{"formula": "a-ZrO₂ covered by Rh₃Ru", "xc": "r²SCAN with HSE06 band edges", "remark": "a learned potential made the glass; doubtful", "p-type Schottky barrier height [eV]": 3.265}
{"formula": "a-La₀.₆Al₀.₄O₀.₉₁N₀.₃₉ on top of 4H-SiC", "xc": "r²SCAN with hybrid band edges", "remark": "a learned potential made the glass", "valence band offset (4H-SiC relative to La₀.₆Al₀.₄O₀.₉₁N₀.₃₉) [eV]": 0.475}